Calculated properties

clean W(110), reaction C3H7O* → C3H6 + OH* at a full inhibitor layer of isopropanol (bound by iPrOH → C3H7O* + ½ H2; 4.0 per nm²), 1.48 nm² cell by r2SCAN+rVV10 => d_H-O (new bond, product state) 0.96 Å
Si(100)-(2×1), with one H on each dimer atom, carrying the product of RuO4 → RuO3* + O* (with further changes of bonds, opening one of the surface's Si-Si bonds, with one of its O inserted into a bond of the surface), reaction RuO(μ-O)2* + H2 → RuH(OH)(μ-O)2*, 1.18 nm² cell by r2SCAN+rVV10 (remark: other bonds change too; the precursor's own reaction is doubtful; the reference surface relaxed to a lower form; the surface rearranged as it relaxed) => d_H-O (new bond, product state) 0.96 Å, d_Ru-H (new bond, product state) 1.60 Å
model ruthenium native oxide, disordered RuO2 on Ru(0001), OH density 3.8 per nm², reaction RuCpEt(CO)2 → C9H9O2Ru* + H* (by C-H scission; RuCpEt(CO)2 = dicarbonyl(cyclopentadienyl)(ethyl)ruthenium), 1.57 nm² cell by r2SCAN+rVV10 (remark: one patch of a glass that a learned potential made) => d_H-O (new bond, product state) 0.98 Å
GaN(0001), with OH on three in four of the top Ga atoms and H2O on the rest, reaction O-H* + MoO2Cl2 → O-MoOCl2(OH)*, 1.05 nm² cell by r2SCAN+rVV10 (remark: other bonds change too; the polar slab has an unscreened field; the slab has a lower form) => d_H-O (new bond, product state) 0.98 Å, d_Mo-O (new bond, product state) 2.33 Å